{"formula": "NaUN₂", "sg": "R3̄m", "xc": "DFT (r2SCAN)", "net magnetic moment [μB per atom]": 0.0}
{"formula": "CuNiPd2Te2", "sg": "P-4m2", "xc": "DFT (r2SCAN)", "net magnetic moment [μB per atom]": 0.0}
{"formula": "Ti₃PO₂", "sg": "P3̄m1", "xc": "DFT (r2SCAN)", "net magnetic moment [μB per atom]": 0.0}
{"formula": "potassium metavanadate (KVO₃)", "sg": "Cmcm", "xc": "r2SCAN+U", "net magnetic moment [μB per atom]": 0.0}
{"formula": "Pb₂Hg₄CdF₁₀", "sg": "P4/nmm", "xc": "DFT (r2SCAN)", "net magnetic moment [μB per atom]": 0.0}
{"formula": "As₂O₂Cl₆", "sg": "P2₁/c", "xc": "r2SCAN+D4", "net magnetic moment [μB per atom]": 0.0}
{"formula": "Ba2Bi4O9", "sg": "Cm", "xc": "DFT (r2SCAN)", "net magnetic moment [μB per atom]": 0.0}
{"formula": "Sm₂MgPt₂", "sg": "P4/mbm", "xc": "DFT (r2SCAN)", "remark": "4f moments left out", "net magnetic moment [μB per atom]": 0.0}
{"formula": "CaIn₂Te₄", "sg": "Cccm", "xc": "DFT (r2SCAN)", "net magnetic moment [μB per atom]": 0.0}
{"formula": "NaLi₃Au₂Bi₂", "sg": "Pm", "xc": "DFT (r2SCAN)", "net magnetic moment [μB per atom]": 0.0}
{"formula": "CH₃NH₃Br₂", "sg": "P1̄", "xc": "r2SCAN+D4", "net magnetic moment [μB per atom]": 0.0}
{"formula": "caesium telluride (Cs₂Te)", "sg": "Fm3̄m", "xc": "DFT (r2SCAN)", "net magnetic moment [μB per atom]": 0.0}